Crystal & Symmetry & Case & Theory & Remark & Result \\
\hline
CoCu & P4/nmm & - & PBEsol & - & density of states within about 0.2 eV of the Fermi level 0.867 states/eV per atom; mean Fermi velocity 3.469 10⁵ m/s; spin polarisation near the Fermi level -65.73 %; largest spin moment on one atom 1.657 μB \\
MgZrRuZn & F-43m & - & PBE & - & density of states within about 0.2 eV of the Fermi level 0.663 states/eV per atom; mean Fermi velocity 4.183 10⁵ m/s \\
LaScTiBiO6 & Pm & at 6 GPa & RPBE & doubtful & density of states within about 0.2 eV of the Fermi level 0.044 states/eV per atom \\
NbO2 & - & sheet & PBE & - & density of states within about 0.2 eV of the Fermi level 0.761 states/eV per atom \\
NbTaC2 & P4/mmm & - & PBE & - & density of states within about 0.2 eV of the Fermi level 0.338 states/eV per atom; mean Fermi velocity 8.485 10⁵ m/s \\
InSn & C222 & - & AM05 & - & density of states within about 0.2 eV of the Fermi level 0.500 states/eV per atom \\
Ca2As & Fm-3m & - & PBE+D3(BJ) & - & density of states within about 0.2 eV of the Fermi level 0.446 states/eV per atom; mean Fermi velocity 4.926 10⁵ m/s \\
TaMoS4 & P-6m2 & +1% biaxial strain in the (0001) plane & optB88-vdW & - & density of states within about 0.2 eV of the Fermi level 0.419 states/eV per atom; energy relative to the unstrained cell 2.950 meV/atom; mean in-plane stress, positive in tension 2.474 GPa \\
GaPb3 & P63/mmc & +2% biaxial strain in the (0001) plane & PBE & - & density of states within about 0.2 eV of the Fermi level 0.584 states/eV per atom; mean in-plane stress, positive in tension 1.240 GPa \\
CoRh3 & Cmmm & on the lattice of CoCu3 & vdW-DF-C09 & - & density of states within about 0.2 eV of the Fermi level 1.653 states/eV per atom; mean Fermi velocity 3.077 10⁵ m/s; spin polarisation near the Fermi level -32.19 %; largest spin moment on one atom 1.337 μB \\
Bi2Te & P4/nmm & at 1 GPa & LDA & - & density of states within about 0.2 eV of the Fermi level 0.584 states/eV per atom \\
PdIr & P-3m1 & - & vdW-DF-cx & - & density of states within about 0.2 eV of the Fermi level 1.547 states/eV per atom \\
SnGe2C & R3m & - & AM05 & - & density of states within about 0.2 eV of the Fermi level 0.076 states/eV per atom \\
Sc4In2SbAs & P4/mmm & - & PBEsol & - & density of states within about 0.2 eV of the Fermi level 0.876 states/eV per atom \\
hexagonal yttrium disilicide & - & - & LDA & - & density of states within about 0.2 eV of the Fermi level 0.579 states/eV per atom; mean Fermi velocity 6.971 10⁵ m/s \\
W3Mo & R-3m & +2% biaxial strain in the (0001) plane, other dimensions held & optB88-vdW & - & density of states within about 0.2 eV of the Fermi level 0.525 states/eV per atom; mean Fermi velocity 7.442 10⁵ m/s \\